DFT results

compound & symmetry & case & theory & remark & result \\
\hline
rhombohedral GeBi₂Se₄ & R3̄m, No. 166 & under biaxial strain of -0.8% in the (0001) plane & DFT-LDA & - & electronic DOS in a window of about ±0.2 eV centered on the Fermi energy 0.434 states/eV per atom \\
monoclinic Mo₂W₂Se₃Te₅ & Cm, No. 8 & - & mTASK & - & electron effective mass m* 0.60 m0 \\
TaRh2Al5 & I4/mmm & at 6 GPa & HSE & - & mean atomic volume 14.1 Å3/atom \\
monoclinic Al₈Ga₂P₄Sb₅As & C2, No. 5 & under biaxial strain of +2% in the (001) plane & GGA-PBEsol & - & orientationally averaged effective hole mass (harmonic average) 0.180 m0; E_strained − E_unstrained 5.781 meV per atom; average of the two in-plane principal stresses (tension taken as positive) 1.857 GPa \\
orthorhombic Ni₂PtCo₃W₂ & Pmm2, No. 25 & - & HSE & - & mean atomic volume 12.0 Å3/atom \\
triclinic C₁₂H₄F₄At₂O₂ & P1̄, No. 2 & - & optPBE-vdW & - & formation energy from the elements -0.41 eV atom⁻¹ \\
trigonal Hg₂Zn₂SSe₃ & P3m1, No. 156 & under biaxial strain of +1.6% in the (0001) plane & r2SCAN+rVV10 & - & calculated lowest direct bandgap 0.248 eV \\
Sr2IrH5 & I4mm & - & GGA-PBEsol & - & second-order elastic constant C13 24.74 GPa; second-order elastic constant C33 93.85 GPa; second-order elastic constant C44 26.65 GPa; Poisson's ratio νH in the Hill approximation 0.239; longitudinal sound speed in the polycrystalline material 3.864 km/s; polycrystalline shear wave velocity 2.263 km/s \\
AgAuB2O4 & C2 & - & r2SCAN+rVV10 & doubtful: it includes the strain energy of another functional's geometry & formation energy from the elements -1.56 eV atom⁻¹ \\
orthorhombic MnPt₂Fe & Pmmm, No. 47 & - & rVV10 & not the ground state & formation energy from the elements -0.19 eV atom⁻¹ \\
Cd2HgZnSe4 & Pm & - & r²SCAN & - & formation energy from the elements -0.63 eV atom⁻¹ \\
monoclinic Ni₂Pd₂Ti₃P₄ & Pm, No. 6 & - & r²SCAN & - & D_calc 6.337 g/cm^3; average distance from each atom to its closest neighbor 2.324 Å; lattice parameter a 6.189 Å; unit-cell edge length b 3.622 Å; lattice parameter c 6.986 Å; ∠(a, c) of the conventional cell 90.23 ° \\